NiAs-type FeSb | r²SCAN | max. atomic moment 2.51 μ_B | μ$_{0M}$ 0.00 T | unsigned degree of spin polarisation at E$_F$ 0.00 % | magnetic energy difference ΔE = E$_{other}$ − E$_{FM}$ (lowest-energy other order) -65 meV per magnetic atom
Li$_2$MgTl (Fm-3m, cubic) | r2SCAN+rVV10 | theoretical density 5.42 g/cm³ | E$_{compound}$ − E$_{competing}$ phases 31 meV per atom | energy of cohesion 2.07 eV atom⁻¹ | DOS at E$_F$ 0.29 per eV per atom
C6N16 (P63/m) | HSE06 | calculated direct band gap 3.62 eV
Sr4Sn3O10 (Pbca) | r²SCAN | volume per atom 14 Å³ per atom